DFT (LDA) predicts that a cell of 16 BaO formula units in the NaCl structure with 2 Ca substituting for Ba (one quasi-random cell, stress-free, space group Fmm2, pseudocubic axes a ≤ b ≤ c) (remark: not checked against measurements; functionals disagree on whether it's polar; includes local shifts around the defects) has an average a-axis polar displacement of barium atoms of 0.000 angstrom, an average polar shift of Ba in the b direction of 0.000 angstrom and an average Ba polar off-centering along c of 0.117 angstrom.
rev-vdW-DF2 predicts that the dissociation of adsorbed Co(CO)4 into adsorbed Co(CO)3 and CO on the Co/Si-terminated CoSi(100) surface bearing 12.8 H atoms per nm² (surface cell area 1.17 nm²) (remark: further bonds break past the saddle) has a breaking Co-C bond distance at the TS of 2.39 angstrom, an abs(ν_imag) at the TS, rigid slab of 136 cm⁻¹, a net Bader charge of the adsorbate at the transition state of -0.51 e and an E_ZPE(TS) − E_ZPE(IS) of -0.06 eV.
ωB97M-V/C-PCM//B3LYP-D4 gives HF attack on a SiF3-OSi(OH)3 cluster representing SiO2 with Si–O bond rupture in aqueous medium (4 added explicit waters, c(etchant) = 1 mol/L, along the associative path) (remark: this method missed its lab check) an activation free energy at 25 °C (largest rise from the reactants or any earlier minimum) of 35.9 kJ/mol and a lg(k/s⁻¹) per bond from Eyring theory at 25 °C and c(etchant) = 1 mol/L of 6.5.
HSE06 on r2SCAN geometries gives a Zn atom (bonded to 4 O; to 5 O without the defect; 3.68 Å from the defect) at an O vacancy with one H 3.7 Å away (charge -1; as H on metal; the missing O was bonded to 1 Ga and 3 Zn; the metals nearest to the vacant site are Ga at 1.3 Å, Ga at 1.7 Å, Zn at 2.3 Å, Zn at 3.3 Å and Zn at 3.4 Å) in amorphous InGaZnO_x (In/Ga/Zn molar ratio 1/3/6) (remark: such values missed their lab check; a learned potential made the glass; metals trap two of the electrons, and in HSE06 such forms are almost never as stable as charge +1) a C_Q(⁶⁷Zn) of 43.6 MHz.
hybrid DFT (HSE06) gives Nb_As in monoclinic As2Te3 (4i lattice site, nearest-neighbour shell of 6 Te atoms, mean separation 2.87 Å) (remark: a charge may not be stable; this method missed its lab check on levels) a 0–0 transition energy for electron capture starting from charge state +2 of 0.51 eV, a lattice reorganization energy λ (e⁻ capture, initial q = +2) of 0.30 eV and a classical barrier for nonradiative electron capture in the +2 charge state of 0.03 eV.
DFT (PBEsol) predicts that the band of the bend of OH bonded to Ru and Si (one mode per cell) at the reacting site before the step O-Ru(EtCp)* + N2H4 → O-Ru(NHNH2)* + EtCpH (earlier: Ru(EtCp)(dmpd) binds at O-H and loses dmpd as Hdmpd; dmpd = 2,4-dimethylpentadienyl) on (101)-oriented alpha-cristobalite SiO2 with 4.9 Q3 Si-OH surface sites per nm² (cell area 1.6 nm²) (remark: such values missed their lab check in r2SCAN+rVV10; another conformer than in r2SCAN+rVV10) has a harmonic wavenumber of 1026 cm⁻¹.
DD-PBE0 gives interstitial H in amorphous In-Si oxide (In:Si = 14:1) (152-atom sample no. 5) (remark: a learned potential made the glass; the activation energy is too high, to judge by measurements on In-Ga-Zn oxides) a long-range migration barrier from the lowest-energy site, charge state +1 of 1.37 eV.
ωB97M-V/C-PCM//B3LYP-D4 gives the aqueous oxidation of the Ge-Si bond of Ge(SiH3)2(OH)-SiH3 (a cluster model of SiGe) by H2O2 with HF (3 further explicit waters, etchant at 1 mol/L, its parts already together, multistep oxidation) (remark: this method missed its lab check; the change with temperature is unreliable; ωB97M-V's barriers for Ge and SiGe are far above those from measured etch rates) a log10 of the per-bond transition state theory rate in s⁻¹ at 80 °C with 1 M preformed etchant complex of 0.9.
BEEF-vdW on rev-vdW-DF2 geometries predicts that an ordered monolayer of the phosphonic acid C10H6F17O3P (R-PO(OH)2 → RPO3H* + ½ H2, R = 1H,1H,2H,2H-perfluorodecyl) on clean Rh(111) (Γ = 3.22 molecules nm⁻², 2/cell) (remark: this kind of calculation missed its lab check; such changes were mostly too negative) has a WF shift vs. uncoated substrate of -0.44 eV.
DD-RSH-CAM gives K_Hf in tetragonal HfSiO4 (space group I41/amd) a 0–0 transition energy for electron capture starting from charge state -2 of 6.17 eV, a lattice reorganization energy λ (e⁻ capture, initial q = -2) of 1.60 eV, an average phonon energy for electron capture in charge state -2 of 84 meV, a lower bound on the electron–phonon coupling strength (Huang–Rhys S) for electron capture at defect charge -2 of 19.0, a classical barrier for nonradiative electron capture in the -2 charge state of 3.28 eV and a luminescence peak if a centre of charge -2 captures an electron radiatively of 4.58 eV.
DFT (r2SCAN) predicts that the recoil ejection of Br from the surface of clean Ru(0001) surface after addition of 1.3 Br/nm² (Br knocked outward at 0° to the surface normal, no atom higher, 3 Br-Ru bonds to the substrate, 0.76 nm² supercell at 0 K) has a mean length of its Br–Ru bonds with the surface prior to the kick of 2.61 angstrom, a net atomic charge from Bader analysis of the Br atom about to be kicked of -0.35 e and an average net atomic charge (Bader) per Ru atom bonded to it before the recoil is applied of 0.04 e.
DFT (r2SCAN) gives an O atom (bonded to 2 In and 1 Ga; 2.83 Å from the defect) at an O vacancy with one H 4.3 Å away (charge -1; as H on metal; the missing O was bonded to 1 In and 2 Ga; the metals nearest to the vacant site are Ga at 1.6 Å, Ga at 1.7 Å, In at 1.8 Å, Ga at 2.7 Å and Ga at 4.2 Å) in amorphous oxide of In and Ga in the atomic ratio 1:1 (remark: such values missed their lab check; a learned potential made the glass; metals trap two of the electrons, and in HSE06 such forms are almost never as stable as charge +1) an oxygen-17 quadrupolar coupling C_Q of 4.49 MHz and an EFG asymmetry parameter η of 0.54.
DFT (r2SCAN) predicts that a (2 1 0) slab of cubic LiF (space group Fm-3m) (Li site 0.11 Å under the highest surface atom, optimized 1×1 slab, 16.1 Å thick, cut between layers with spacing d = 0.89 Å, Li + F termination at both top and bottom) has an atomic displacement along the outward surface normal from the bulk-truncated position of -0.09 angstrom, an in-plane displacement from the bulk position of 0.17 angstrom, a net Bader charge of 0.92 e and a minimum Li-F distance of 1.834 angstrom.
PBEsol (partly with r2SCAN force constants) + T-matrix predicts that Pb_Si in zinc-blende GeSi (ordered model, charge q = 0) (remark: not checked against measurements; the real, disordered material conducts heat much less well) has a lowest resonant phonon-scattering frequency, sharp or broad, from the scattering phase shifts of 1.5 THz.
hybrid DFT (HSE06) predicts that B_P in zinc-blende AlP (remark: a charge may not be stable) has a maximum stable charge state, q_max of 1 e.
HSE06 on r2SCAN geometries gives an O atom (bonded to 2 In and 1 Zn; 1.74 Å from the defect) at interstitial H (charge +1; as a hydroxyl; nearest metals Zn at 2.3 Å, In at 2.6 Å, In at 2.7 Å, In at 2.8 Å and In at 3.0 Å) in amorphous oxide of In and Zn in the atomic ratio 2:1 (remark: such values missed their lab check; a learned potential made the glass) an oxygen-17 quadrupolar coupling C_Q of 4.71 MHz.
DFT (PBEsol) predicts that a single In adatom on Si(100)-(2×1), with one H on each dimer atom (remark: the same calculation in r2SCAN+rVV10 missed its lab check on metal adatoms) has an energy change on adsorbing an isolated atom on the surface (negative if bound) of -1.447 eV.
DFT (r2SCAN) predicts that S diffusion along the coincidence interface of Rh(111) with TiN(001) (16:11 lattice match, 4.3° rotation, strains of 2.4% and -0.8% in TiN) (remark: this method missed its lab check; an idealized interface) has a Q ∥ [-101] (incl. any defect formation) of 1.57 eV, a Q ∥ [1-21] (incl. any defect formation) of 1.57 eV, an activation energy difference relative to bulk diffusion, along the easiest direction of -0.60 eV and a minimum Qgb plus segregation energy, relative to lattice diffusion of -1.78 eV.
rev-vdW-DF2 gives the band of the O-H stretch of OH bonded to Hf (one mode per cell) at the reacting site before the step O-H* + SiH3(NSi2H6) → O-SiH3* + disilazane on hydroxyl-terminated monoclinic HfO2(-111) with 2.3 terminal and 2.3 bridged OH per nm² (cell area 1.3 nm²) (remark: such values missed their lab check in r2SCAN+rVV10) a harmonic wavenumber of 3684 cm⁻¹.
rev-vdW-DF2 gives Mo(C6H6)2* on CO-precovered Mo(110), 9.1 CO nm⁻² (surface cell area 1.75 nm²) (remark: the program warned about an electronic state) a nearest surface Mo distance from adsorbate C of 2.37 angstrom, a longest Mo-C bond length in the adsorbate of 2.31 angstrom and a maximum C-C bond length within the adsorbate of 1.49 angstrom.
RPBE + harmonic transition-state theory on rescaled rev-vdW-DF2 geometries and vibrations gives diffusion of subsurface H toward the Al-terminated θ-CuAl2(001) surface (1.4 H/nm², subsurface (≤ 2.15 Å deep) → surface, most stable site of each, w/o tunneling) (remark: not checked against measurements) a log₁₀(k/s⁻¹) at 200 °C of 9.5, a log₁₀(k/s⁻¹) at 300 °C of 10.2 and a log₁₀(k/s⁻¹) at 400 °C of 10.7.
r2SCAN ΔSCF on r2SCAN+rVV10 geometries gives an N atom (in C16H40N4Ta, which has no bond to the surface; bonded to 2 C and Ta; one of 2 alike) of reacted Ta(NtBu)(NEt2)3 (turned into C16H40N4Ta (with H from the slab, with no bond to the surface)) on β-Si3N4(0001) termination carrying 6.0 OH + 6.0 NH per nm² (adsorbed at a surface density of 0.67 × 10¹⁴ per cm²) (remark: not checked against measurements; the surface is metastable, as it has a lower form; other products may be lower) a N 1s binding energy shift with respect to N bonded to 2 C and Ta in gas-phase TBTDET of 1.13 eV, an initial-state part of the N 1s shift (relative to N bonded to 2 C and Ta in gaseous Ta(NtBu)(NEt2)3) of 1.86 eV and a final-state (screening) part of the N 1s shift (relative to N bonded to 2 C and Ta in gaseous Ta(NtBu)(NEt2)3) of -0.73 eV.
binary-encounter-Bethe (BEB) theory on G0W0 levels//ωB97X-D3(BJ) predicts that gaseous GaClBr (name: bromochlorogallium) (remark: not checked against measurements) has a total electron impact ionisation cross-section at 70 eV of 10.7 Å², a total electron impact ionisation cross-section at 100 eV of 10.1 Å², a total electron impact ionisation cross-section at 200 eV of 7.92 Å², a total electron impact ionisation cross-section at 500 eV of 4.75 Å² and a total electron impact ionisation cross-section at 1000 eV of 2.95 Å².
HISS predicts that the Al_Si-Si_C complex in 4H-SiC (space group P63mc) (on the quasi-cubic site of C and the quasi-cubic site of Si, net spin 0 μB at charge +1 and 1 μB at charge 0) (remark: such barriers missed their lab check, and real ones can be far lower) has an electron capture barrier from Marcus theory (initial charge state +1) of 2.37 eV, a classical hole trapping barrier from configuration-coordinate potential energy curves, defect charge 0 before capture of 0.08 eV and a Marcus barrier for valence-band hole capture by the 0 charge state of 0.05 eV.
TASK predicts that N on O's site near the interface of amorphous SiO2 on amorphous InGaZnO4 (1.1 Å into the amorphous InGaZnO4 from interface 2) (remark: one site in one model; one charge is only metastable; the glass itself may hold the carrier; includes a wider rearrangement of the stack; the same calculation in HSE06 missed its lab check) has a thermodynamic charge-state transition energy (+3/+2) measured from the valence band top of amorphous InGaZnO4 of -0.73 eV and a thermodynamic charge-state transition energy (+1/0) measured from the valence band top of amorphous InGaZnO4 of -0.55 eV.
HISS predicts that interstitial O in amorphous In-Ga-Zn oxide (In:Ga:Zn = 3:1:2) (mean over sites) (remark: a learned potential made the glass; not checked against measurements; it may sooner change its charge at some sites; a lower hop is often missed; the sites that gave a value needn't be typical) has a lowest single-hop barrier (charge -2, the spare oxide ion moves on) of 0.64 eV.
hybrid DFT (HSE06) gives Li on Ga's site next to Sc on Ga's site in wurtzite GaN (space group P63mc) (charge -1, spin 1/2, about C1 symmetry, nucleus: Li with 4 N at 1.95 to 2.36 Å, part of the defect, 2.36 Å from the atom with the most spin) a l = 1 component of the spin population in the atom's PAW sphere of 0.002 electrons.
DFT (PBEsol) gives adsorbed Bi cluster of size n = 5 on an isolated MoS2 monolayer with a 1/16 fraction of S vacancies in its top S plane (lowest-energy geometry found, no chemical reaction with the support) (remark: the same calculation in r2SCAN+rVV10 missed its lab check) a binding energy per atom relative to free atoms (positive = bound) of 2.71 eV.
hybrid DFT (HSE06) gives As on O's site in wurtzite ZnO (space group P63mc) (net spin 0 μB at charge +5 and 1 μB at charge +4, in a metastable form at charge +5) (remark: it has rearranged away from the named sites; one charge is never the lowest (negative U); the same atoms are lower as another defect; an unsure charge correction; such values missed their lab check) a Franck–Condon relaxation energy in charge state +5 after a vertical transition from charge state +4 of 2.32 eV.
DFT (r2SCAN) predicts that (110) cleavage through a layer of interstitial H in cubic GaAs (space group F-43m) (Ga and As outermost on both fracture surfaces, cleaved across a 2.00 Å interplanar gap, 4.4 H atoms/nm² in the plane (1 per primitive planar cell), neutral supercell) (remark: not checked against measurements; the guests' form in the crystal is probably only metastable) has a change in work of separation per H solute atom vs. the undoped crystal, without surface relaxation of -2.04 eV, an ideal cleavage strength (rigid separation) of 10.9 GPa and a relative change in maximum cleavage stress compared with the pristine crystal of -33.7 %.
harmonic transition-state theory on r2SCAN+rVV10//rev-vdW-DF2 predicts that the reaction Al(EtCp)Cl2* → AlCl2* + (EtCp)* on Al-terminated NiAl(100) (remark: the same calculation in rev-vdW-DF2 missed its lab check on barriers; an adsorbate's ring lies on the surface, and has nearly left its metal) has a decadic logarithm of the forward rate coefficient in s⁻¹ at 200 °C of 11.8, a decadic logarithm of the forward rate coefficient in s⁻¹ at 300 °C of 11.9 and a decadic logarithm of the forward rate coefficient in s⁻¹ at 400 °C of 12.0.
DFT (r2SCAN) gives Tc_Sn in rutile SnO2 (space group P42/mnm) (lowest-energy structure taken separately for each charge) (remark: the supercell may bias an open shell's anisotropy; not checked against measurements) a slope of the defect formation energy versus biaxial strain in the (001) plane (tensile positive) for charge state 0 of 40 meV/% and a strain derivative of the defect formation energy under uniaxial tension along [100], charge state 0 of 8 meV/%.